formula, symmetry, functional, result
C₂H₉N₉O, "P1̄, No. 2", r2SCAN+rVV10, n-type DOS effective mass 11 mₑ; N_C (300 K) 8.8e+20 cm^-3; E_CB2 − E_CB1 0.08 eV; hole effective mass m_h* 20 mₑ; hole density-of-states effective mass 18 mₑ; N_v at 300 K 2e+21 cm^-3
Au4Zn5Al, C2/m, r2SCAN meta-GGA, elastic constant C44 6.3 GPa; elastic constant C55 30.2 GPa; elastic constant C66 42.0 GPa; elastic constant C15 21.2 GPa; elastic constant C25 -16.0 GPa; elastic constant C35 1.9 GPa
La₂Zn₃Ga₅, "Ibam, No. 72", r2SCAN meta-GGA, mean Bader atomic volume of lanthanum 23.0 Å3; mean Bader atomic volume of zinc 17.3 Å3; mean Bader atomic volume of gallium 19.7 Å3
α-SrSiO₃, "C2/c, No. 15", r2SCAN shifted to the HSE06 gap, direct absorption onset at α = 1 μm⁻¹ 7.10 eV; computed E_onset − E_g 0.68 eV; direct absorption onset at α = 10 μm⁻¹ 7.97 eV; α_dir(589 nm) 0.00 per μm; ideal solar conversion efficiency of a 0.5 micron thick PV cell without phonon-assisted absorption 0.0 %
Sc₂Ir₆P, "Fm3̄m, No. 225", r2SCAN meta-GGA, Sc 3d contribution to N(E_F) in states per eV per Sc atom 0.084; Ir 5d contribution to N(E_F) in states per eV per Ir atom 0.55; P 3p contribution to N(E_F) in states per eV per P atom 0.051
Rb₂Tl₃InBr₆, "C2/m, No. 12", r2SCAN+rVV10, In 5s-band center vs. VBM (occupied states) -2.49 eV; n(In 5p) per atom summed over filled states 0.8; n(Br 4p) per atom summed over filled states 5.5; Br 4p-band center vs. VBM (occupied states) -2.19 eV
MgMnF₅, "P2₁/c, No. 14", r2SCAN+U, formation energy from the elements -3.2 eV per atom
La₃AgO, "Cmcm, No. 63", r2SCAN+rVV10, formation energy from the elements -1.3 eV per atom
NH₄Eu(SO₄)₂, "P2₁/c, No. 14", r2SCAN+rVV10, formation energy relative to the convex hull 0.0 meV/atom; atomisation energy per atom 4.45 eV per atom; crystal density 3.66 g/cc
LaZn₂Si₂, "P4/mmm, No. 123", r2SCAN meta-GGA, first-neighbor distance r(Si–Si) 2.33 Å; distance between the nearest zinc and silicon atoms 2.60 Å; distance between the nearest lanthanum and silicon atoms 3.15 Å
Ce2(C3H2O6)3·6H2O, R32, HSE06 hybrid DFT, computed smallest valence-to-conduction band separation at the same k-point 4.00 eV
TlPbTeI, "R3m, No. 160", r2SCAN+rVV10, electric field gradient V_zz at I 8.30 ×10²¹ V/m²; electric field gradient asymmetry η at the iodine nucleus 0.00; I NQCC (absolute value) 138 MHz; I NQR frequency ν_NQR (highest line) 41.4 MHz
La3CBi, Cmmm, r2SCAN+rVV10, mean Bader effective charge Q_B of La 1.22 e; mean Bader effective charge Q_B of C -1.99 e; mean Bader effective charge Q_B of Bi -1.68 e
Fe₄CoPtSi₂, "P4̄m2, No. 115", r2SCAN meta-GGA, net magnetic moment μ 1.4 μB/atom
BaAg₂GeTe₃S, "P1, No. 1", r2SCAN+rVV10, n(Ge 4p) per atom summed over filled states 2.4; n(Te 5s) per atom summed over filled states 1.8; Te 5s-band center vs. VBM (occupied states) -11.32 eV; n(Te 5p) per atom summed over filled states 4.7; Te 5p-band center vs. VBM (occupied states) -2.77 eV; n(S 3p) per atom summed over filled states 4.9
YPt₅Sb, "P4/mmm, No. 123", r2SCAN meta-GGA, optical reflectivity R at 450 nm 61 %; optical reflectivity R at 550 nm 67 %; optical reflectivity R at 633 nm 62 %; optical reflectivity R at 650 nm 62 %
PbPtPuO₆, "P3̄1c, No. 163", r2SCAN shifted to the HSE06 gap with spin–orbit coupling, RI at 589 nm (polarization ⊥ c) 2.59; n_c(589 nm) 2.43
NaTi₂SbO₆, "P4mm, No. 99", r2SCAN with spin–orbit coupling, SOC-corrected r2SCAN band gap 2.16 eV
Ru₃PtGa₄, "Pmmm, No. 47", r2SCAN meta-GGA, "absorption cross section per particle volume (C_abs/V) for a small sphere immersed in water, 400 to 700 nm 14 μm²/μm³; absorption cross section per particle volume (C_abs/V) for a small sphere immersed in water, 700 to 1350 nm 9.4 μm²/μm³"
Fr₂LiLuCl₆, "Fm3̄m, No. 225", r2SCAN+rVV10, Cl NQR frequency ν_NQR (highest line) 5.43 MHz
Ti7Bi3, C2/m, r2SCAN meta-GGA, plasma energy ħω_p 1.58 eV; square root of the mean-square Fermi velocity 1.64 ×10⁵ m/s; resistivity–mean free path product (ρλ) 34.9 ×10⁻¹⁶ Ω m²; minimum plasma energy ħω_p 1.44 eV; max. plasma freq. 1.72 eV; product of resistivity and electron mean free path along the most favourable axis 30.3 ×10⁻¹⁶ Ω m²
Cs₂BeTe₂, "Ibam, No. 72", r2SCAN+rVV10, electric field gradient V_zz at Cs -4.64 ×10²¹ V/m²; electric field gradient asymmetry η at the cesium nucleus 0.66; Cs NQCC (absolute value) 0.385 MHz; Cs NQR frequency ν_NQR (highest line) 0.079 MHz; electric field gradient V_zz at Be 0.05 ×10²¹ V/m²; electric field gradient asymmetry η at the beryllium nucleus 0.93
CsAgCl₃, "I4/mmm, No. 139", r2SCAN+rVV10, colour parameter L* 47; a* coordinate in CIELAB color space 12; CIE 1976 b* coordinate 42; chroma in the CIE L*a*b* colour space 44
Ba3CdTc2O9, P-3m1, r2SCAN meta-GGA, energy offset ΔE to the next same-spin valence band 0.00 eV